{"compound": "Ta3Mo2C5", "space_group": "#12", "system": "niobium on the tantalum site (site 1 of 2), 1 in 9", "method": "LDA", "remark": "doubtful: it includes the strain energy of another functional's geometry", "substitution energy E_sub [eV]": 0.10}